Calculated properties

1. reaction Mo(CH2CHCH2)Cp(CO)2(g) + 6 O3(g) → Mo(s) + 10 CO2(g) + 5 H2(g): ωB97M(2) with measured sublimation enthalpies (remark: the same calculation in ωB97M-V missed its lab check) reaction enthalpy at 298 K -49.48 eV
2. reaction Ru(tmm)(CO)3(g) + SiCl4(g) → Ru(s) + SiCl2(g) + 2 C2H2(g) + 3 CO(g) + 2 HCl(g), tmm: trimethylenemethane: ωB97M-V with measured sublimation enthalpies (remark: this method missed its lab check) reaction enthalpy at 298 K 8.07 eV